Simulation summary

ZrMoN2 (Pnma), (103) surface
functional: r2SCAN
work function Φ: 3.80 eV

CoZn2Sn (P4_2/mnm), (100)-oriented surface, nonmagnetic calculation
functional: PBEsol
work function Φ: 4.31 eV